Simulation summary

Compound & Case & Method & Remark & Franck–Condon (vertical) charge transition level, -1 → -2, above the Si$_{0.5}$Ge$_{0.5}$ valence band edge [eV] & E$_{relax}$ after vertical transition (-1 → -2) [eV] & Franck–Condon (vertical) charge transition level, -2 → -1, above the Si$_{0.5}$Ge$_{0.5}$ valence band edge [eV] & E$_{relax}$ after vertical transition (-2 → -1) [eV] & ΔQ (-1/-2) [amu^½ Å] \\
\hline
a Ge vacancy near the interface of SiO2 on Si0.5Ge0.5(001) strained to Si & 3.7 Å into the Si0.5Ge0.5 from interface 1, at a site bonded to 1 Ge + 3 Si & HSE06 & one site in one model; this method missed its lab check & 1.01 & 0.29 & 0.44 & 0.28 & 5.8 \\